{"compound": "Sr-Pd-Al compound Sr2Pd4Al5", "space_group": "Pnma", "method": "DFT-r2SCAN", "incompressibility [GPa]": 86}
{"compound": "Sc-Rh-Ga compound Sc6Rh7Ga16", "space_group": "Fm-3m", "method": "DFT-r2SCAN", "volume-normalized absorption cross section of a small nanosphere in water (400–700 nm) [μm²/μm³]": 18, "volume-normalized absorption cross section of a small nanosphere in water (700–1350 nm) [μm²/μm³]": 6.0}
{"compound": "cesium sodium lead chloride CsNaPbCl6", "space_group": "P312", "method": "r2SCAN+rVV10", "average QTAIM atomic volume of Cs [Å3]": 39.1, "average QTAIM atomic volume of Na [Å3]": 9.0, "average QTAIM atomic volume of Pb [Å3]": 16.4, "average QTAIM atomic volume of Cl [Å3]": 35.1}
{"compound": "Cl2HY", "space_group": "P6_3/mmc", "method": "r2SCAN+SOC", "spin-orbit-induced spin splitting in the valence band [meV]": 0.00, "valence-band linear Rashba/Dresselhaus spin-splitting coefficient [eV Å]": 0.00, "conduction band spin-splitting energy [meV]": 0.00, "CB spin-splitting coefficient α [eV Å]": 0.00}
{"compound": "barium lead zirconium oxide Ba2PbZrO6", "space_group": "Fm-3m", "method": "DFT-HSE06", "calculated Eg^dir [eV]": 3.89, "bandgap calculated with spin–orbit coupling (SOC) [eV]": 3.87, "calculated smallest direct gap including spin–orbit coupling (SOC) [eV]": 3.92}
{"compound": "C12H12CuN8", "space_group": "P-1", "method": "r2SCAN+rVV10", "average QTAIM atomic volume of Cu [Å3]": 9.9, "average QTAIM atomic volume of C [Å3]": 10.0, "average QTAIM atomic volume of N [Å3]": 13.9, "average QTAIM atomic volume of H [Å3]": 6.2}
{"compound": "thulium iron germanide TmFe4Ge2", "space_group": "P4_2/mnm", "method": "DFT-r2SCAN", "Drude plasma frequency [eV]": 3.36, "rms electron group velocity at EF [×10⁵ m/s]": 3.64, "product of resistivity and mean free path [×10⁻¹⁶ Ω m²]": 18.9, "lowest free-carrier plasma energy [eV]": 3.11, "plasma frequency along the direction where it is highest [eV]": 3.81, "ρ × λ (best axis) [×10⁻¹⁶ Ω m²]": 16.1}
{"compound": "K2CuAuI6", "space_group": "I4/mmm", "method": "r2SCAN+rVV10", "cell volume per atom [A^3/atom]": 37.5}
{"compound": "BaSrNF", "space_group": "R3m", "method": "GW (G₀W₀@r2SCAN)", "calculated Eg^dir [eV]": 3.13, "VBM quasiparticle weight Z": 0.72, "quasiparticle renormalization factor Z at the CBM": 0.81, "bandgap calculated with spin–orbit coupling (SOC) [eV]": 2.93, "calculated smallest direct gap including spin–orbit coupling (SOC) [eV]": 3.12}
{"compound": "Ba-Zn-In-Sn compound Ba2ZnIn3Sn4", "space_group": "P-4m2", "method": "DFT-r2SCAN", "maximum ρλ over the transport axes [×10⁻¹⁶ Ω m²]": 186}
{"compound": "La-Pd-Zn compound La4Pd3Zn", "space_group": "Pmm2", "method": "DFT-r2SCAN", "density of states at the Fermi level [per eV per atom]": 0.78}
{"compound": "magnesium mercury cadmium selenide Mg2HgCdSe4", "space_group": "I-42m", "method": "r2SCAN+rVV10", "E_form [eV/atom]": -0.96}